ordered AlP0.625Sb0.375 in Amm2 was studied in DFT (PBEsol), where its mean atomic volume equals 23.4 Å³/atom.
MnCr2Co3 in C2/m was studied in r2SCAN+rVV10 (remark: doubtful: a missing or small moment may come from starting with too little spin, or none), where its formation energy per atom equals 0.30 eV per atom.
Ta3MoC4 in Pm-3m was studied in optB88-vdW, where its D(E) averaged from about 0.2 eV below to about 0.2 eV above E_F equals 0.421 states/eV per atom.
Within DFT (PBEsol), FePt2Pd6 in C2/m is found to have a net magnetization of 0.55 Bohr magnetons per atom.
α-cristobalite SiO2 in P41212 (+4.5% shear strain between [001] and [100]) was studied in DFT (PBEsol), where its total energy per atom referenced to zero strain equals 6.572 meV per atom and its τ equals 3.154 GPa.
Pb3Mg5S8 in P3m1 was studied in DFT (PBEsol), where its computed minimum direct band gap equals 1.327 eV.
CsLiTeBr4Cl2 in C2 (pressurized to 2 GPa) was studied in GW (G₀W₀@r2SCAN), where its computed band gap equals 4.26 eV.
Rb2KIn3Sb2 in R-3m was studied in r2SCAN meta-GGA, where its formation energy per atom equals -0.24 eV per atom.
Within SevenNet-l3i5+D3(BJ) (machine-learned potential), In3GaSe3S in R3m (applied [11-20]–[0001] shear of +2.4%) is found to have a total energy per atom referenced to zero strain of 0.354 meV per atom and a τ of 0.169 GPa.
Within rSCAN, a 2D sheet of ordered TiS0.5Se1.5 is found to have a computed band gap of 0.00 eV.
LaTi7O12 in Im-3 was studied in DFT (PBEsol), where its ρ_calc equals 5.165 g/cm3, its average nearest-neighbor distance ⟨d_NN⟩ equals 2.032 angstrom, its a equals 7.538 angstrom and its Ti-site bond distance averaged over the first neighbor shell equals 2.002 angstrom.
Ta2WAl in P4/mmm was studied in DFT (PBEsol), where its formation energy per atom equals -0.11 eV per atom.
BaAl2Hf2O8 in P-3 was studied in r2SCAN meta-GGA, where its hole conductivity effective mass (directional harmonic mean) equals 4.726 m₀, its modulus of rigidity (Hill average) equals 25.30 GPa, its Young's modulus (Voigt–Reuss–Hill average) equals 68.07 GPa, its second-order elastic constant C11 equals 120.3 GPa and its second-order elastic constant C12 equals 59.87 GPa.
Within optB88-vdW, PdAg5 in Cmmm is found to have a D(E) averaged from about 0.2 eV below to about 0.2 eV above E_F of 0.252 states/eV per atom.
Within MACE-MPA-0 (machine-learned potential), MoCoCu2 in P4/mmm is found to have a second-order elastic constant C44 of 84.09 GPa, an isotropic Poisson ratio (VRH) of 0.362, a longitudinal acoustic velocity (polycrystalline average) of 5.390 km s⁻¹, a S-wave velocity of the polycrystalline material of 2.508 km s⁻¹ and an elastic-constant Debye temperature T_D of 360.3 K.
AlB2-type PuB2 (+3% [0001] uniaxial strain, lateral dimensions fixed) was studied in PBEsol+SOC (remark: not the ground state), where its net magnetization equals 1.07 Bohr magnetons per atom.